Simulation summary

When an O atom (bonded to 2 In and 1 Ga; 3.90 Å from the defect) at an O vacancy (charge 0; the missing O was bonded to 1 Ga and 2 Zn; nearest metals Zn at 1.4 Å, Zn at 1.6 Å, Ga at 1.6 Å, Zn at 3.5 Å and Ga at 3.6 Å) in low-density non-crystalline InGaZnO4 (mass density 5.24 g/cm³) is calculated with r2SCAN (remark: such values missed their lab check; a learned potential made the glass), the quadrupole coupling C_Q of ¹⁷O is 4.17 MHz and the field-gradient asymmetry η is 0.85.